Computed values

r2SCAN+rVV10 predicts that Cs2HgSeBr6 (I4/mmm) has an atomic volume of 36 Å3/atom.

r2SCAN+rVV10 predicts that C8H12IN3 (P-1) has an effective mass of holes at 7° to the a-axis of 5.1 m0 and a hole effective mass mh* at 7° from the b* axis of 16 m0.

r2SCAN predicts that SrCu4Al8 (I4/mmm) has a mean Sr Bader volume of 16.9 Å³, a mean Cu Bader volume of 18.3 Å³ and a mean Al Bader volume of 13.9 Å³.

r2SCAN predicts that LaZnAl (Imm2) has an elastic stiffness C44 of 43.6 GPa, an elastic stiffness C55 of 54.7 GPa and an elastic stiffness C66 of 50.2 GPa.

r2SCAN+rVV10 predicts that C28H32N2O4S4 (P-1) has a me* (DOS) of 15 m0, a conduction-band effective DOS at room temperature of 1.5e+21 per cm³, a splitting between the lowest and second-lowest conduction bands of 0.00 eV, an effective mass (holes) of 19 m0, a DOS effective mass m*_DOS (holes) of 12 m0 and an effective density of states in the valence band at room temperature of 1.1e+21 per cm³.

r2SCAN predicts that B2 RhIn has an Im ε_inter at ħω = 3 eV of 11 and an Im ε_inter at ħω = 5 eV of 12.

r2SCAN gives Pd8AlSi2 (C2/m) a plasma energy ħω_p of 4.95 eV, a vF,rms of 5.96 ×10⁵ m/s, a product of electrical resistivity ρ and carrier mean free path λ of 12.6 ×10⁻¹⁶ Ω m², a minimum plasma frequency of 4.40 eV, a largest principal value of ωp of 5.37 eV and an electrical resistivity times electron mean free path (ρ·λ) for transport along the best axis of 11.3 ×10⁻¹⁶ Ω m².

r2SCAN+rVV10 predicts that Rb2LiAlSb2 (Ibam) has a distance to the convex hull of 0.0 meV per atom, a cohesive energy (E_coh) of 2.75 eV atom⁻¹, a density of 3.91 g/cc and a formation energy E_f calculated with spin–orbit coupling (SOC) of -0.648 eV atom⁻¹.

r2SCAN gives HgCd5O6 (C2/m) a σ_abs/V for a small spherical nanoparticle in water at λ = 400–700 nm of 7.4 μm²/μm³ and a σ_abs/V for a small spherical nanoparticle in water at λ = 700–1350 nm of 0.88 μm²/μm³.

r2SCAN predicts that SrRh2IrGa4 (R-3m) has a shortest Ir–Ga bond length of 2.56 Å, a shortest Rh–Ga bond length of 2.56 Å and a shortest Sr–Ga bond length of 3.21 Å.

r2SCAN+rVV10 gives ZrSnF6 (P2/c) a hole effective mass at 15° from the normal to the bc plane of 1.0 m0, a m* of holes at 15° from the c-axis of 2.1 m0 and a hole effective mass along b of 2.6 m0.

r2SCAN+rVV10 gives AuAsSe (Pca21) a DOS effective mass m*_DOS (holes) of 1.6 m0, an effective density of states in the valence band at room temperature of 5.1e+19 per cm³ and an energy offset between the first and second valence bands of 0.33 eV.

r2SCAN gives Ti3Ru2Zn (P4/mmm) a compression modulus of 186 GPa.

r2SCAN with spin–orbit coupling gives Ca8H2As4O (I4/mmm) a valence-band spin splitting of 0.00 meV, a valence-band linear Rashba/Dresselhaus spin-splitting coefficient of 0.00 eV Å, a conduction-band spin splitting of 0.00 meV and a spin-splitting parameter α of the conduction band of 0.00 eV Å.

HSE06 predicts that KCeP4O12 (P21/c) has a calculated band-gap energy of 4.8 eV.

r2SCAN predicts that Ba2GaF8 (P-1) has a rigidity modulus of 20.6 GPa, a Young modulus of 54.8 GPa, a Poisson's ratio of 0.33, a density of 5.11 g/cc, a bulk modulus of 53.3 GPa and a universal anisotropy of 2.4.